Simulation summary

lanthanum aluminum germanide (LaAl₂Ge₂) (P3̄m1) by GGA-PBEsol → ρph(300 K) along the most conductive axis 15.90 μΩ·cm, ρ_max/ρ_min over crystal directions 5.27, ρph(77 K) from Ziman's resistivity formula 3.60 μΩ·cm, temperature coefficient of the phonon-limited resistivity at 300 K 0.36 % per K, τ_Drude(300 K) 11.6 fs, ħω_p (PBEsol) 4.40 eV
sodium lithium nickel germanide (NaLiNi₂Ge₂) (P4mm) by GGA-PBEsol → ρph(300 K) along the most conductive axis 27.61 μΩ·cm, ρ_max/ρ_min over crystal directions 22.59, electrical resistivity of a square nanowire 8 nm wide at 300 K 37.1 μΩ·cm
LiPtBi2 (P-3m1) by r²SCAN → ρph(300 K) along the most conductive axis 13.34 μΩ·cm
Li₂IrAl intermetallic (F4̄3m) by GGA-PBEsol → ρph(300 K) along the most conductive axis 6.28 μΩ·cm, ρ_max/ρ_min over crystal directions 1.00, ρph(77 K) from Ziman's resistivity formula 0.91 μΩ·cm, temperature coefficient of the phonon-limited resistivity at 300 K 0.39 % per K, τ_Drude(300 K) 18.3 fs, ħω_p (PBEsol) 6.52 eV
potassium beryllium antimonide (KBe₂Sb₂) (I4/mmm) by GGA-PBEsol → ρph(300 K) along the most conductive axis 22.03 μΩ·cm, ρ_max/ρ_min over crystal directions 253.60, ρph(77 K) from Ziman's resistivity formula 6.65 μΩ·cm, temperature coefficient of the phonon-limited resistivity at 300 K 0.36 % per K, τ_Drude(300 K) 6.9 fs, ħω_p (PBEsol) 4.65 eV
yttrium nickel germanide (YNi₂Ge₂) (I4/mmm) by GGA-PBEsol → ρph(300 K) along the most conductive axis 15.07 μΩ·cm, ρ_max/ρ_min over crystal directions 1.91, electrical resistivity of a square nanowire 8 nm wide at 300 K 22.4 μΩ·cm
zirconium cobalt antimonide (Zr₆CoSb₂) (P6̄2m) by GGA-PBEsol → ρph(300 K) along the most conductive axis 24.20 μΩ·cm, ρ_max/ρ_min over crystal directions 4.25, ρph(77 K) from Ziman's resistivity formula 8.16 μΩ·cm, temperature coefficient of the phonon-limited resistivity at 300 K 0.36 % per K, τ_Drude(300 K) 9.6 fs, ħω_p (PBEsol) 3.21 eV
Zr₂Be₂GeSi (P6̄m2) by GGA-PBEsol → ρph(300 K) along the most conductive axis 15.79 μΩ·cm, ρ_max/ρ_min over crystal directions 1.19, ρph(77 K) from Ziman's resistivity formula 1.60 μΩ·cm, temperature coefficient of the phonon-limited resistivity at 300 K 0.42 % per K, τ_Drude(300 K) 62.1 fs, ħω_p (PBEsol) 2.11 eV
ZrSi2-type titanium digermanide by GGA-PBEsol → ρph(300 K) along the most conductive axis 19.00 μΩ·cm, ρ_max/ρ_min over crystal directions 2.83, ρph(77 K) from Ziman's resistivity formula 2.67 μΩ·cm, temperature coefficient of the phonon-limited resistivity at 300 K 0.39 % per K, τ_Drude(300 K) 21.6 fs, ħω_p (PBEsol) 3.05 eV
La2RhSn4 (Amm2) by r²SCAN → ρph(300 K) along the most conductive axis 56.39 μΩ·cm, ρ_max/ρ_min over crystal directions 3.11, phonon-limited resistivity at 77 K from the Ziman formula (r2SCAN) 18.01 μΩ·cm, temperature coefficient of the phonon-limited resistivity at 300 K in r2SCAN 0.342 % per K, electron transport lifetime τtr at 300 K (Drude model, r2SCAN) 5.3 fs, plasma energy ħω_p (r2SCAN) 3.36 eV
lanthanum aluminum iodide (La₂Al₂I) (P6₃/mmc) by r²SCAN → ρph(300 K) along the most conductive axis 23.05 μΩ·cm, ρ_max/ρ_min over crystal directions 10.16, phonon-limited resistivity at 77 K from the Ziman formula (r2SCAN) 6.01 μΩ·cm, temperature coefficient of the phonon-limited resistivity at 300 K in r2SCAN 0.36 % per K, electron transport lifetime τtr at 300 K (Drude model, r2SCAN) 18.0 fs, plasma energy ħω_p (r2SCAN) 2.87 eV
YPt₂ intermetallic (Cmcm) by GGA-PBEsol → ρph(300 K) along the most conductive axis 9.28 μΩ·cm, ρ_max/ρ_min over crystal directions 1.81, ρph(77 K) from Ziman's resistivity formula 2.41 μΩ·cm, temperature coefficient of the phonon-limited resistivity at 300 K 0.35 % per K, τ_Drude(300 K) 15.9 fs, ħω_p (PBEsol) 5.11 eV
calcium silver phosphide (CaAg₅P) (P4/nmm) by GGA-PBEsol → ρph(300 K) along the most conductive axis 5.20 μΩ·cm, ρ_max/ρ_min over crystal directions 19.04, ρph(77 K) from Ziman's resistivity formula 1.42 μΩ·cm, temperature coefficient of the phonon-limited resistivity at 300 K 0.351 % per K, τ_Drude(300 K) 46.1 fs, ħω_p (PBEsol) 3.74 eV
ZrGa3 (Pm-3m) by GGA-PBEsol → ρph(300 K) along the most conductive axis 12.45 μΩ·cm, ρ_max/ρ_min over crystal directions 1.00, ρph(77 K) from Ziman's resistivity formula 2.18 μΩ·cm, temperature coefficient of the phonon-limited resistivity at 300 K 0.35 % per K, τ_Drude(300 K) 6.8 fs, ħω_p (PBEsol) 7.61 eV
niobium technetium germanide (NbTc₂Ge) (Fm3̄m) by GGA-PBEsol → ρph(300 K) along the most conductive axis 15.94 μΩ·cm, ρ_max/ρ_min over crystal directions 1.00, ρph(77 K) from Ziman's resistivity formula 2.08 μΩ·cm, temperature coefficient of the phonon-limited resistivity at 300 K 0.37 % per K, τ_Drude(300 K) 15.9 fs, ħω_p (PBEsol) 4.39 eV
YNi2Si2 (I4/mmm) by GGA-PBEsol → ρph(300 K) along the most conductive axis 11.60 μΩ·cm, ρ_max/ρ_min over crystal directions 1.77, electrical resistivity of a square nanowire 8 nm wide at 300 K 18.9 μΩ·cm